r2SCAN+rVV10 run on GeH4 adsorbed on Si(100)-(2×1), with one Cl on each dimer atom, coverage 0.85 per nm², intact finished: deformation energy of the substrate = 0.00 eV, molecular deformation energy on adsorption = 0.00 eV, adsorbate-surface interaction energy E_int at the adsorbed geometry = -0.14 eV, E_ads,nl (nonlocal dispersion part of the adsorption energy) = -0.10 eV, adsorption ΔZPE = 0.02 eV, highest harmonic wavenumber of the adsorbate = 2178 cm^-1